Calculated properties

Task: estimate the rev-vdW-DF2 result for BiSn<sub>5</sub>Se<sub>6</sub> in P2<sub>1</sub>/m.
Answer: volume 27.3 Å³ per atom